Relaxed structures from a DFT study of the reaction O-ZrCl3* + H2O → O-ZrCl2(OH)* + HCl (co-reactant's ligand exchange; following O-H* + ZrCl4 → O-ZrCl3* + HCl; the grafted Zr is bonded to one O and two OH of the surface) on hydroxylated α-Al2O3(0001), with 15.3 bridging OH per nm²

They can include metastable forms, forms that only their symmetry keeps from distorting, and reference structures, such as a clean host or a free molecule. Many lattices were held, and may come from another functional. Learned potentials proposed many of the starting structures, and made any amorphous part.

A slab (49 Al, 3 Cl, 22 H, 85 O and 1 Zr atoms), relaxed in r2SCAN+rVV10 with the first 35 atoms held:
160
Lattice="12.5758 0 0 -6.2879 10.891 0 0 0 22.5" pbc="T T F"
Al 0.001 0 6
Al 8.085 1.556 6
Al 3.594 3.112 6
Al -0.897 4.668 6
Al 7.187 6.224 6
Al 2.696 7.78 6
Al -1.796 9.335 6
O 11.002 0.59 6.137
O 1.299 1.069 6.137
O 3.871 1.453 6.137
O 6.511 2.146 6.137
O 9.383 2.625 6.137
O -0.621 3.009 6.137
O 2.019 3.702 6.137
O 4.892 4.181 6.137
O 7.464 4.565 6.137
O -2.472 5.258 6.137
O 0.401 5.737 6.137
O 2.972 6.121 6.137
O 5.612 6.814 6.137
O -4.091 7.293 6.137
O -1.519 7.677 6.137
O 1.121 8.369 6.137
O 3.994 8.848 6.137
O 6.565 9.233 6.137
O -3.37 9.925 6.137
O -0.498 10.404 6.137
O 2.074 10.789 6.137
Al 5.391 1.038 7.002
Al 0.899 2.594 7.002
Al 8.984 4.149 7.002
Al 4.492 5.705 7.002
Al 0.001 7.261 7.002
Al -4.491 8.817 7.002
Al 3.594 10.373 7.002
Al 2.695 0.517 7.279
Al 10.779 2.073 7.28
Al 6.291 3.63 7.28
Al 1.796 5.187 7.273
Al -2.695 6.743 7.278
Al 5.392 8.299 7.279
Al 0.899 9.857 7.279
O 4.277 0.07 8.281
O 6.789 0.561 8.28
O 9.599 0.932 8.278
O -0.213 1.619 8.278
O 2.297 2.113 8.273
O 5.11 2.49 8.279
O 7.87 3.178 8.283
O 10.38 3.669 8.275
O 0.615 4.043 8.275
O 3.378 4.733 8.278
O 5.89 5.224 8.279
O 8.701 5.598 8.28
O -1.119 6.293 8.271
O 1.397 6.786 8.273
O 4.209 7.153 8.275
O 6.973 7.843 8.279
O -3.093 8.339 8.276
O -0.286 8.714 8.279
O 2.478 9.404 8.278
O 4.992 9.892 8.276
O -4.773 10.265 8.276
Al 3.598 3.105 9.137
Al -0.905 4.668 9.138
Al 2.696 7.785 9.142
Al 8.089 1.556 9.16
Al 7.193 6.222 9.153
Al -1.803 9.34 9.156
Al 6.291 10.883 9.153
Al 5.394 1.036 9.616
Al 0.891 2.574 9.601
Al 8.981 4.147 9.618
Al 4.501 5.707 9.599
Al -0.016 7.283 9.595
Al -4.487 8.814 9.612
Al 3.595 10.376 9.612
O 2.207 3.588 10.446
O 0.194 5.641 10.424
O 2.963 6.341 10.442
O 8.365 0.125 10.464
O 11.192 0.473 10.462
O 1.122 0.955 10.46
O 3.866 1.678 10.46
O 6.694 2.039 10.475
O 9.204 2.521 10.473
O -0.615 3.228 10.456
O 4.693 4.083 10.477
O 7.461 4.788 10.47
O -2.283 5.142 10.472
O 5.802 6.7 10.457
O 8.305 7.182 10.468
O -1.528 7.899 10.461
O 1.307 8.253 10.469
O 3.809 8.733 10.455
O 6.569 9.45 10.462
O -3.181 9.812 10.467
O -0.677 10.293 10.464
Al 1.765 5.193 11.241
Al 2.7 0.509 11.405
Al 10.79 2.063 11.412
Al 6.289 3.63 11.414
Al -2.69 6.735 11.4
Al 5.396 8.29 11.393
Al 0.912 9.865 11.398
Al 12.559 0.004 11.719
Al 8.072 1.585 11.734
Al 3.575 3.118 11.696
Al -0.893 4.646 11.707
Al 7.164 6.24 11.718
Al 2.694 7.803 11.714
Al -1.795 9.346 11.724
O 4.219 7.292 12.523
O 6.935 0.451 12.597
O 9.606 1.104 12.578
O -0.421 1.512 12.61
O 2.439 2.027 12.604
O 5.09 2.69 12.582
O 7.661 3.105 12.631
O -1.987 3.539 12.632
O 0.685 4.315 12.565
O 3.136 4.708 12.605
O 6.022 5.123 12.605
H 3.902 5.325 12.646
O 8.697 5.775 12.594
O -1.267 6.205 12.553
O 1.557 6.65 12.629
H 0.658 7.048 12.633
O 6.766 7.761 12.622
O -2.935 8.222 12.603
H 7.509 8.389 12.646
O -0.243 8.872 12.56
O 2.282 9.312 12.62
O 5.13 9.764 12.587
O -4.765 10.442 12.58
O -2.214 10.869 12.618
H 4.824 0.595 12.668
H 0.332 2.114 12.719
H 8.41 3.724 12.676
H 3.038 9.925 12.664
H 5.459 9.497 13.449
H 7.266 0.192 13.462
H 9.788 1.37 13.482
H 2.779 1.818 13.482
H 5.165 2.914 13.514
H -1.583 3.306 13.483
H 6.361 4.844 13.46
H 8.762 6.081 13.501
H -1.378 6.189 13.508
H 4.322 7.391 13.472
H -2.652 8.078 13.509
H -0.09 9.04 13.493
H -4.632 10.733 13.484
Zr 1.553 4.928 14.201
O 3.185 6.501 15.048
Cl -0.036 3.443 15.345
Cl 3.321 3.598 15.434
Cl 0.252 6.751 15.374
H 2.606 7.138 15.501
H 3.628 5.963 15.725

A slab (49 Al, 3 Cl, 22 H, 85 O and 1 Zr atoms), relaxed in r2SCAN+rVV10 with the first 35 atoms held:
160
Lattice="12.5758 0 0 -6.2879 10.891 0 0 0 22.5" pbc="T T F"
Al 0.001 0 6
Al 8.085 1.556 6
Al 3.594 3.112 6
Al -0.897 4.668 6
Al 7.187 6.224 6
Al 2.696 7.78 6
Al -1.796 9.335 6
O 11.002 0.59 6.137
O 1.299 1.069 6.137
O 3.871 1.453 6.137
O 6.511 2.146 6.137
O 9.383 2.625 6.137
O -0.621 3.009 6.137
O 2.019 3.702 6.137
O 4.892 4.181 6.137
O 7.464 4.565 6.137
O -2.472 5.258 6.137
O 0.401 5.737 6.137
O 2.972 6.121 6.137
O 5.612 6.814 6.137
O -4.091 7.293 6.137
O -1.519 7.677 6.137
O 1.121 8.369 6.137
O 3.994 8.848 6.137
O 6.565 9.233 6.137
O -3.37 9.925 6.137
O -0.498 10.404 6.137
O 2.074 10.788 6.137
Al 5.39 1.038 7.002
Al 0.899 2.594 7.002
Al 8.984 4.149 7.002
Al 4.492 5.705 7.002
Al 0.001 7.261 7.002
Al -4.49 8.817 7.002
Al 3.594 10.373 7.002
Al 2.695 0.517 7.279
Al 10.779 2.073 7.281
Al 6.292 3.63 7.279
Al 1.796 5.187 7.275
Al -2.695 6.744 7.279
Al 5.393 8.299 7.28
Al 0.898 9.857 7.278
O 4.276 0.07 8.277
O 6.789 0.562 8.278
O 9.599 0.932 8.28
O -0.214 1.621 8.281
O 2.296 2.116 8.276
O 5.111 2.491 8.277
O 7.872 3.178 8.282
O 10.382 3.667 8.278
O 0.615 4.044 8.279
O 3.378 4.733 8.28
O 5.889 5.224 8.279
O 8.702 5.597 8.279
O -1.116 6.291 8.273
O 1.398 6.784 8.276
O 4.207 7.152 8.276
O 6.972 7.844 8.277
O -3.093 8.338 8.274
O -0.285 8.713 8.277
O 2.477 9.405 8.277
O 4.991 9.894 8.276
O -4.774 10.265 8.274
Al 3.601 3.105 9.137
Al -0.907 4.668 9.143
Al 2.695 7.788 9.139
Al 8.088 1.557 9.162
Al 7.193 6.222 9.151
Al -1.803 9.34 9.155
Al -6.284 10.883 9.155
Al 5.395 1.036 9.613
Al 0.893 2.575 9.603
Al 8.981 4.147 9.618
Al 4.501 5.707 9.6
Al -0.015 7.283 9.596
Al -4.489 8.815 9.612
Al 3.594 10.378 9.611
O 0.2 5.639 10.434
O 3.811 8.734 10.448
O 8.362 0.124 10.466
O 11.191 0.476 10.467
O 1.117 0.952 10.457
O 3.867 1.68 10.453
O 6.697 2.041 10.468
O 9.204 2.52 10.475
O -0.606 3.231 10.471
O 2.204 3.597 10.455
O 4.691 4.082 10.48
O 7.461 4.788 10.468
O -2.28 5.137 10.47
O 2.961 6.336 10.451
O 5.803 6.701 10.452
O 8.304 7.181 10.463
O -1.527 7.897 10.456
O 1.31 8.256 10.467
O 6.566 9.451 10.46
O -3.181 9.809 10.461
O -0.68 10.293 10.454
Al 1.763 5.191 11.252
Al 2.703 0.503 11.399
Al 10.789 2.066 11.407
Al 6.294 3.63 11.408
Al -2.692 6.735 11.396
Al 5.401 8.291 11.396
Al 0.899 9.868 11.398
Al 12.56 0.008 11.726
Al 8.069 1.579 11.741
Al 3.578 3.111 11.697
Al -0.885 4.656 11.718
Al 7.163 6.241 11.715
Al 2.705 7.803 11.701
Al -1.79 9.34 11.725
O -1.274 6.218 12.537
O 4.223 7.299 12.517
O 6.929 0.452 12.587
O 9.614 1.104 12.571
O -0.409 1.531 12.623
O 2.421 2.02 12.55
O 5.095 2.682 12.572
O 7.655 3.101 12.632
O -1.998 3.549 12.629
O 0.674 4.344 12.64
O 3.163 4.704 12.639
O 6.013 5.124 12.591
O 8.693 5.773 12.592
O 1.542 6.694 12.634
H 0.636 7.084 12.6
O 6.768 7.762 12.615
O -2.938 8.222 12.601
H 7.514 8.387 12.642
O -0.242 8.881 12.563
O 2.316 9.324 12.603
O 5.13 9.771 12.589
H 3.07 9.944 12.62
O -4.763 10.436 12.57
O -2.218 10.865 12.609
H 4.819 0.592 12.659
H 0.367 2.115 12.662
H 8.397 3.728 12.684
H 3.943 5.309 12.65
H 7.103 0.225 13.508
H 9.769 1.307 13.494
H 2.611 1.87 13.484
H 5.255 2.83 13.505
H -1.621 3.266 13.469
H 6.32 4.883 13.469
H 8.752 6.091 13.495
H -1.376 6.161 13.494
H 4.308 7.372 13.475
H -2.634 8.066 13.498
H -0.084 9.108 13.498
H 5.434 9.492 13.457
H -4.593 10.669 13.484
Zr 1.625 5.047 14.218
H 1.708 9.264 14.265
O 1.015 9.526 14.912
Cl 3.228 6.555 15.353
Cl 2.171 3.063 15.482
Cl -0.33 5.823 15.454
H 1.106 8.928 15.662

A slab (49 Al, 2 Cl, 21 H, 85 O and 1 Zr atoms), relaxed in r2SCAN+rVV10 with the first 35 atoms held:
158
Lattice="12.5758 0 0 -6.2879 10.891 0 0 0 22.5" pbc="T T F"
Al 0.001 0 6
Al 8.085 1.556 6
Al 3.594 3.112 6
Al -0.897 4.668 6
Al 7.187 6.224 6
Al 2.696 7.78 6
Al -1.796 9.335 6
O 11.002 0.59 6.137
O 1.299 1.069 6.137
O 3.871 1.453 6.137
O 6.511 2.146 6.137
O 9.383 2.625 6.137
O -0.621 3.009 6.137
O 2.019 3.702 6.137
O 4.892 4.181 6.137
O 7.464 4.565 6.137
O -2.472 5.258 6.137
O 0.401 5.737 6.137
O 2.972 6.121 6.137
O 5.612 6.814 6.137
O -4.091 7.293 6.137
O -1.519 7.677 6.137
O 1.121 8.369 6.137
O 3.994 8.848 6.137
O 6.565 9.233 6.137
O -3.37 9.925 6.137
O -0.498 10.404 6.137
O 2.074 10.789 6.137
Al 5.391 1.038 7.002
Al 0.899 2.594 7.002
Al 8.984 4.149 7.002
Al 4.492 5.705 7.002
Al 0.001 7.261 7.002
Al -4.491 8.817 7.002
Al 3.594 10.373 7.002
Al 2.695 0.517 7.279
Al 10.78 2.073 7.279
Al 6.291 3.631 7.28
Al 1.796 5.187 7.275
Al -2.696 6.744 7.278
Al 5.392 8.299 7.281
Al 0.899 9.857 7.279
O 4.277 0.069 8.279
O 6.788 0.561 8.278
O 9.6 0.933 8.277
O -0.214 1.619 8.279
O 2.296 2.114 8.274
O 5.11 2.49 8.278
O 7.871 3.179 8.281
O 10.381 3.67 8.277
O 0.615 4.043 8.276
O 3.378 4.733 8.279
O 5.889 5.224 8.279
O 8.702 5.598 8.28
O -1.118 6.292 8.274
O 1.397 6.785 8.274
O 4.206 7.153 8.276
O 6.973 7.844 8.279
O -3.093 8.338 8.276
O -0.286 8.713 8.278
O 2.477 9.404 8.278
O 4.991 9.893 8.276
O -4.773 10.264 8.276
Al 3.598 3.106 9.138
Al -0.904 4.667 9.142
Al 2.694 7.785 9.145
Al 8.089 1.557 9.154
Al 7.191 6.222 9.153
Al -1.803 9.338 9.153
Al -6.284 10.882 9.156
Al 5.392 1.038 9.612
Al 0.894 2.575 9.601
Al 8.982 4.151 9.616
Al 4.498 5.708 9.603
Al -0.015 7.279 9.596
Al -4.491 8.813 9.614
Al 3.596 10.375 9.61
O 2.207 3.594 10.446
O 0.2 5.637 10.428
O 8.365 0.129 10.457
O 11.19 0.476 10.464
O 1.116 0.952 10.458
O 3.867 1.678 10.457
O 6.695 2.039 10.47
O 9.203 2.523 10.469
O -0.612 3.229 10.462
O 4.693 4.08 10.477
O 7.46 4.789 10.467
O -2.28 5.141 10.475
O 2.96 6.337 10.452
O 5.8 6.703 10.455
O 8.305 7.181 10.468
O -1.524 7.899 10.466
O 1.304 8.255 10.466
O 3.807 8.734 10.454
O 6.564 9.45 10.464
O -3.181 9.81 10.464
O -0.677 10.296 10.461
Al 1.764 5.186 11.257
Al 2.7 0.506 11.404
Al 10.789 2.066 11.397
Al 6.291 3.632 11.406
Al -2.691 6.732 11.409
Al 5.392 8.291 11.403
Al 0.913 9.868 11.383
Al 12.557 0.007 11.726
Al 8.07 1.587 11.725
Al 3.577 3.115 11.698
Al -0.886 4.655 11.716
Al 7.16 6.244 11.716
Al 2.694 7.809 11.718
Al -1.798 9.344 11.718
O 4.213 7.306 12.53
O 6.942 0.452 12.604
O 9.609 1.106 12.568
O -0.413 1.532 12.619
O 2.424 2.019 12.55
O 5.098 2.675 12.57
O 7.656 3.103 12.63
O -2.001 3.543 12.627
O 0.67 4.322 12.61
O 3.158 4.692 12.631
O 6.011 5.124 12.588
O 8.689 5.77 12.591
O -1.275 6.207 12.555
O 1.542 6.677 12.625
H 0.639 7.069 12.603
O 6.764 7.762 12.62
O -2.938 8.222 12.603
H 7.506 8.391 12.645
O -0.246 8.876 12.572
O 2.277 9.326 12.605
O 5.126 9.774 12.59
O -4.766 10.437 12.575
O -2.216 10.861 12.619
H 4.81 0.601 12.668
H 0.358 2.124 12.656
H 8.397 3.732 12.677
H 3.93 5.303 12.651
H 3.04 9.929 12.653
H 7.327 0.18 13.442
H 9.779 1.345 13.48
H 2.574 1.889 13.494
H 5.257 2.846 13.499
H -1.601 3.253 13.453
H 6.31 4.889 13.471
H 8.762 6.072 13.499
H -1.253 6.175 13.522
H 4.295 7.369 13.489
H -2.63 8.051 13.495
H -0.102 9.179 13.471
H 5.425 9.496 13.46
H -4.605 10.688 13.486
Zr 1.57 5.036 14.22
O -0.077 5.798 15.042
Cl 3.26 6.414 15.398
Cl 1.953 2.997 15.505
H -0.128 6.203 15.913

A slab (49 Al, 2 Cl, 21 H, 85 O and 1 Zr atoms), relaxed in r2SCAN+rVV10 with the first 35 atoms held:
158
Lattice="12.5758 0 0 -6.2879 10.891 0 0 0 22.5" pbc="T T F"
Al 0.001 0 6
Al 8.085 1.556 6
Al 3.594 3.112 6
Al -0.897 4.668 6
Al 7.187 6.224 6
Al 2.696 7.78 6
Al -1.796 9.335 6
O 11.002 0.59 6.137
O 1.299 1.069 6.137
O 3.871 1.453 6.137
O 6.511 2.146 6.137
O 9.383 2.625 6.137
O -0.621 3.009 6.137
O 2.019 3.702 6.137
O 4.892 4.181 6.137
O 7.464 4.565 6.137
O -2.472 5.258 6.137
O 0.401 5.737 6.137
O 2.972 6.121 6.137
O 5.612 6.814 6.137
O -4.091 7.293 6.137
O -1.519 7.677 6.137
O 1.121 8.369 6.137
O 3.994 8.848 6.137
O 6.565 9.233 6.137
O -3.37 9.925 6.137
O -0.498 10.404 6.137
O 2.074 10.789 6.137
Al 5.391 1.038 7.002
Al 0.899 2.594 7.002
Al 8.984 4.149 7.002
Al 4.492 5.705 7.002
Al 0.001 7.261 7.002
Al -4.491 8.817 7.002
Al 3.594 10.373 7.002
Al 2.695 0.516 7.278
Al 10.78 2.073 7.28
Al 6.291 3.631 7.279
Al 1.796 5.187 7.274
Al -2.695 6.744 7.278
Al 5.392 8.299 7.281
Al 0.899 9.857 7.278
O 4.277 0.069 8.278
O 6.789 0.562 8.278
O 9.601 0.933 8.277
O -0.214 1.619 8.281
O 2.296 2.113 8.272
O 5.11 2.49 8.277
O 7.871 3.179 8.281
O 10.382 3.669 8.277
O 0.615 4.043 8.277
O 3.378 4.733 8.276
O 5.889 5.225 8.279
O 8.702 5.598 8.28
O -1.118 6.293 8.273
O 1.397 6.786 8.273
O 4.207 7.153 8.277
O 6.972 7.844 8.279
O -3.094 8.338 8.275
O -0.286 8.714 8.277
O 2.478 9.404 8.279
O 4.991 9.893 8.278
O -4.774 10.264 8.277
Al 3.599 3.106 9.133
Al -0.905 4.668 9.145
Al 2.694 7.785 9.146
Al 8.091 1.557 9.155
Al 7.19 6.222 9.152
Al -1.804 9.338 9.152
Al 6.291 10.882 9.158
Al 5.394 1.037 9.611
Al 0.894 2.574 9.6
Al 8.984 4.151 9.616
Al 4.497 5.71 9.602
Al -0.014 7.281 9.594
Al -4.494 8.814 9.614
Al 3.597 10.374 9.612
O 2.208 3.59 10.443
O 0.201 5.64 10.429
O 2.956 6.337 10.447
O 8.366 0.132 10.458
O 11.191 0.477 10.468
O 1.117 0.951 10.459
O 3.867 1.675 10.452
O 6.697 2.04 10.469
O 9.206 2.525 10.472
O -0.605 3.23 10.467
O 4.695 4.079 10.472
O 7.462 4.789 10.467
O -2.278 5.138 10.474
O 5.798 6.702 10.46
O 8.304 7.181 10.466
O -1.524 7.899 10.461
O 1.304 8.259 10.464
O 3.807 8.733 10.458
O 6.563 9.449 10.468
O -3.181 9.809 10.463
O -0.678 10.297 10.461
Al 1.765 5.184 11.255
Al 2.7 0.503 11.401
Al 10.792 2.071 11.403
Al 6.291 3.632 11.401
Al -2.69 6.73 11.397
Al 5.388 8.289 11.418
Al 0.911 9.872 11.386
Al 12.557 0.007 11.729
Al 8.073 1.59 11.726
Al 3.577 3.107 11.688
Al -0.864 4.656 11.724
Al 7.161 6.245 11.715
Al 2.69 7.816 11.719
Al -1.798 9.342 11.718
O -1.27 6.219 12.545
O 4.201 7.311 12.537
O 6.939 0.459 12.602
O 9.611 1.115 12.573
O -0.407 1.534 12.623
O 2.426 2.018 12.555
O 5.097 2.676 12.565
O 7.656 3.107 12.629
O -1.988 3.552 12.633
O 0.694 4.344 12.627
O 3.171 4.693 12.607
O 6.013 5.123 12.591
H 3.951 5.294 12.636
O 8.691 5.772 12.595
O 1.54 6.689 12.627
H 0.627 7.054 12.597
O 6.767 7.76 12.625
O -2.937 8.22 12.602
H 7.508 8.391 12.645
O -0.246 8.881 12.567
O 2.274 9.335 12.605
O 5.126 9.777 12.595
O -4.763 10.435 12.573
O -2.216 10.862 12.617
H 4.816 0.595 12.663
H 0.365 2.126 12.657
H 8.397 3.737 12.676
H 3.04 9.934 12.653
H 7.315 0.18 13.442
H 9.775 1.357 13.485
H 2.631 1.869 13.486
H 5.249 2.839 13.497
H -1.593 3.264 13.462
H 6.339 4.867 13.458
H -1.369 6.149 13.502
H 8.75 6.101 13.494
H 4.212 7.273 13.504
H -2.625 8.054 13.495
H -0.103 9.149 13.477
H 5.413 9.488 13.465
H -4.598 10.681 13.485
Zr 1.686 5.073 14.222
O 3.137 6.304 14.898
Cl 2.297 3.113 15.536
Cl -0.263 5.857 15.489
H 3.437 6.209 15.808

A slab (49 Al, 2 Cl, 21 H, 85 O and 1 Zr atoms), relaxed in r2SCAN+rVV10 with the first 35 atoms held:
158
Lattice="12.5758 0 0 -6.2879 10.891 0 0 0 22.5" pbc="T T F"
Al 0.001 0 6
Al 8.085 1.556 6
Al 3.594 3.112 6
Al -0.897 4.668 6
Al 7.187 6.224 6
Al 2.696 7.78 6
Al -1.796 9.335 6
O 11.002 0.59 6.137
O 1.299 1.069 6.137
O 3.871 1.453 6.137
O 6.511 2.146 6.137
O 9.383 2.625 6.137
O -0.621 3.009 6.137
O 2.019 3.702 6.137
O 4.892 4.181 6.137
O 7.464 4.565 6.137
O -2.472 5.258 6.137
O 0.401 5.737 6.137
O 2.972 6.121 6.137
O 5.612 6.814 6.137
O -4.091 7.293 6.137
O -1.519 7.677 6.137
O 1.121 8.369 6.137
O 3.994 8.848 6.137
O 6.565 9.233 6.137
O -3.37 9.925 6.137
O -0.498 10.404 6.137
O 2.074 10.788 6.137
Al 5.39 1.038 7.002
Al 0.899 2.594 7.002
Al 8.984 4.149 7.002
Al 4.492 5.705 7.002
Al 0.001 7.261 7.002
Al -4.49 8.817 7.002
Al 3.594 10.373 7.002
Al 2.695 0.517 7.279
Al 10.78 2.073 7.279
Al 6.291 3.631 7.279
Al 1.796 5.188 7.275
Al -2.695 6.744 7.279
Al 5.392 8.299 7.281
Al 0.899 9.856 7.279
O 4.277 0.069 8.28
O 6.788 0.561 8.278
O 9.6 0.933 8.277
O -0.213 1.619 8.28
O 2.297 2.114 8.274
O 5.109 2.489 8.278
O 7.871 3.179 8.281
O 10.381 3.669 8.276
O 0.615 4.044 8.275
O 3.379 4.734 8.277
O 5.89 5.225 8.278
O 8.702 5.598 8.279
O -1.117 6.292 8.274
O 1.397 6.785 8.276
O 4.207 7.153 8.277
O 6.973 7.845 8.278
O -3.093 8.338 8.276
O -0.286 8.713 8.279
O 2.478 9.404 8.279
O 4.991 9.893 8.277
O -4.773 10.265 8.277
Al 3.598 3.108 9.135
Al -0.905 4.667 9.14
Al 2.695 7.785 9.149
Al 8.089 1.556 9.155
Al 7.191 6.224 9.151
Al -1.803 9.339 9.155
Al -6.284 10.883 9.156
Al 5.392 1.037 9.613
Al 0.895 2.574 9.602
Al 8.982 4.15 9.615
Al 4.499 5.709 9.601
Al -0.014 7.281 9.596
Al -4.49 8.816 9.614
Al 3.595 10.374 9.611
O 2.209 3.596 10.44
O 0.2 5.638 10.431
O 8.365 0.129 10.459
O 11.19 0.476 10.465
O 1.117 0.952 10.46
O 3.865 1.675 10.459
O 6.696 2.039 10.469
O 9.204 2.523 10.469
O -0.61 3.228 10.461
O 4.696 4.079 10.472
O 7.462 4.789 10.467
O -2.28 5.139 10.47
O 2.961 6.338 10.452
O 5.801 6.703 10.454
O 8.305 7.182 10.466
O -1.524 7.899 10.463
O 1.304 8.254 10.47
O 3.806 8.734 10.457
O 6.565 9.451 10.465
O -3.181 9.81 10.467
O -0.677 10.296 10.463
Al 1.767 5.189 11.256
Al 2.699 0.505 11.415
Al 10.788 2.067 11.398
Al 6.294 3.633 11.403
Al -2.69 6.732 11.399
Al 5.392 8.291 11.403
Al 0.912 9.867 11.389
Al 12.556 0.008 11.726
Al 8.07 1.587 11.726
Al 3.581 3.107 11.69
Al -0.879 4.654 11.713
Al 7.162 6.245 11.714
Al 2.69 7.807 11.727
Al -1.797 9.343 11.721
O -1.269 6.212 12.546
O 4.215 7.305 12.531
O 6.942 0.454 12.605
O 9.609 1.11 12.57
O -0.412 1.534 12.62
O 2.424 2.026 12.552
H 0.356 2.13 12.641
O 5.102 2.675 12.566
O 7.657 3.105 12.628
O -1.999 3.549 12.624
O 0.678 4.312 12.61
O 3.169 4.689 12.611
O 6.01 5.126 12.585
H 3.941 5.302 12.64
O 8.691 5.773 12.594
O 1.555 6.667 12.644
H 0.646 7.039 12.627
O 6.765 7.762 12.62
O -2.935 8.219 12.604
H 7.507 8.39 12.647
O -0.245 8.878 12.571
O 2.277 9.328 12.609
O 5.127 9.774 12.591
O -4.767 10.437 12.578
O -2.216 10.859 12.623
H 4.81 0.599 12.673
H 8.397 3.735 12.679
H 3.042 9.93 12.654
H 7.322 0.176 13.443
H 9.776 1.352 13.482
H 2.503 1.978 13.513
H 5.262 2.853 13.494
H -1.607 3.266 13.457
H 6.302 4.898 13.471
H -1.37 6.133 13.502
H 8.748 6.097 13.495
H 4.313 7.345 13.489
H -2.621 8.049 13.496
H -0.103 9.15 13.479
H 5.425 9.492 13.46
H -4.6 10.689 13.487
Zr 1.648 4.935 14.219
O 2.047 3.198 15.082
Cl 3.415 6.22 15.396
Cl -0.297 5.747 15.48
H 2.431 3.064 15.952

A slab (49 Al, 2 Cl, 21 H, 85 O and 1 Zr atoms), relaxed in r2SCAN+rVV10 with the first 35 atoms held:
158
Lattice="12.5758 0 0 -6.2879 10.891 0 0 0 22.5" pbc="T T F"
Al 0.001 0 6
Al 8.085 1.556 6
Al 3.594 3.112 6
Al -0.897 4.668 6
Al 7.187 6.224 6
Al 2.696 7.78 6
Al -1.796 9.335 6
O 11.002 0.59 6.137
O 1.299 1.069 6.137
O 3.871 1.453 6.137
O 6.511 2.146 6.137
O 9.383 2.625 6.137
O -0.621 3.009 6.137
O 2.019 3.702 6.137
O 4.892 4.181 6.137
O 7.464 4.565 6.137
O -2.472 5.258 6.137
O 0.401 5.737 6.137
O 2.972 6.121 6.137
O 5.612 6.814 6.137
O -4.091 7.293 6.137
O -1.519 7.677 6.137
O 1.121 8.369 6.137
O 3.994 8.848 6.137
O 6.565 9.233 6.137
O -3.37 9.925 6.137
O -0.498 10.404 6.137
O 2.074 10.789 6.137
Al 5.391 1.038 7.002
Al 0.899 2.594 7.002
Al 8.984 4.149 7.002
Al 4.492 5.705 7.002
Al 0.001 7.261 7.002
Al -4.491 8.817 7.002
Al 3.594 10.373 7.002
Al 2.695 0.517 7.279
Al 10.78 2.073 7.279
Al 6.291 3.63 7.279
Al 1.796 5.187 7.274
Al -2.695 6.744 7.278
Al 5.392 8.299 7.28
Al 0.899 9.856 7.279
O 4.277 0.069 8.28
O 6.788 0.561 8.278
O 9.6 0.933 8.277
O -0.213 1.619 8.28
O 2.297 2.114 8.273
O 5.109 2.489 8.278
O 7.871 3.179 8.281
O 10.381 3.669 8.276
O 0.615 4.043 8.275
O 3.379 4.734 8.276
O 5.89 5.225 8.278
O 8.701 5.598 8.279
O -1.117 6.292 8.273
O 1.397 6.785 8.275
O 4.207 7.153 8.277
O 6.973 7.845 8.278
O -3.093 8.339 8.276
O -0.286 8.713 8.278
O 2.478 9.404 8.279
O 4.991 9.893 8.277
O -4.774 10.265 8.276
Al 3.598 3.108 9.135
Al -0.905 4.667 9.14
Al 2.695 7.785 9.148
Al 8.089 1.556 9.155
Al 7.191 6.223 9.151
Al -1.803 9.339 9.154
Al -6.284 10.883 9.156
Al 5.392 1.036 9.613
Al 0.895 2.574 9.602
Al 8.982 4.151 9.615
Al 4.499 5.709 9.601
Al -0.014 7.281 9.596
Al -4.49 8.816 9.614
Al 3.595 10.374 9.611
O 2.208 3.596 10.441
O 0.201 5.638 10.431
O 8.365 0.129 10.459
O 11.19 0.476 10.465
O 1.117 0.952 10.461
O 3.865 1.676 10.459
O 6.696 2.039 10.469
O 9.204 2.523 10.469
O -0.61 3.228 10.462
O 4.696 4.079 10.472
O 7.462 4.789 10.466
O -2.28 5.139 10.47
O 2.961 6.338 10.451
O 5.801 6.703 10.454
O 8.305 7.182 10.466
O -1.524 7.899 10.463
O 1.304 8.254 10.469
O 3.806 8.734 10.457
O 6.564 9.451 10.464
O -3.181 9.811 10.467
O -0.677 10.296 10.462
Al 1.766 5.189 11.256
Al 2.699 0.506 11.414
Al 10.788 2.067 11.398
Al 6.294 3.633 11.402
Al -2.69 6.732 11.399
Al 5.392 8.291 11.402
Al 0.912 9.867 11.388
Al 12.556 0.007 11.726
Al 8.071 1.587 11.726
Al 3.581 3.108 11.69
Al -0.88 4.654 11.712
Al 7.162 6.244 11.714
Al 2.69 7.807 11.726
Al -1.797 9.343 11.721
O -1.269 6.213 12.544
O 4.215 7.304 12.53
O 6.942 0.454 12.605
O 9.61 1.109 12.569
O -0.413 1.534 12.62
O 2.424 2.027 12.553
H 0.356 2.13 12.642
O 5.102 2.675 12.566
O 7.657 3.105 12.628
O -1.999 3.549 12.624
O 0.676 4.313 12.611
O 3.169 4.69 12.611
O 6.01 5.126 12.584
H 3.939 5.305 12.64
O 8.692 5.772 12.592
O 1.555 6.667 12.643
H 0.645 7.04 12.626
O 6.765 7.762 12.619
O -2.936 8.219 12.603
H 7.508 8.389 12.646
O -0.245 8.878 12.57
O 2.277 9.328 12.609
O 5.127 9.774 12.591
O -4.767 10.437 12.578
O -2.217 10.86 12.623
H 4.81 0.599 12.672
H 8.397 3.734 12.678
H 3.041 9.929 12.655
H 7.318 0.178 13.446
H 9.778 1.348 13.482
H 2.507 1.976 13.513
H 5.264 2.851 13.493
H -1.61 3.268 13.458
H 6.301 4.897 13.471
H -1.365 6.139 13.502
H 8.752 6.085 13.497
H 4.312 7.346 13.488
H -2.629 8.051 13.497
H -0.101 9.146 13.479
H 5.428 9.49 13.458
H -4.601 10.69 13.487
Zr 1.647 4.937 14.219
O 2.046 3.204 15.089
Cl 3.408 6.23 15.396
Cl -0.299 5.756 15.478
H 2.428 3.066 15.96
